Formula & Space group & System & Theory & Result & measured \\
\hline
Sc2GaAlO6 & P-6m2 & - & rVV10 & orientationally averaged effective hole mass (harmonic average) 1.179 m₀ & - \\
BST50 & P4/mmm & +1.5% strain along [001], no Poisson relaxation & DFT-PBE & calculated band gap 1.69 eV & Ba0.5Sr0.5TiO3 (alloy, Pm-3m): optical gap 3.2 eV (film, spin-coated at 8000 rpm on Si(100), annealed 850 C, reflectance Tauc plot) \\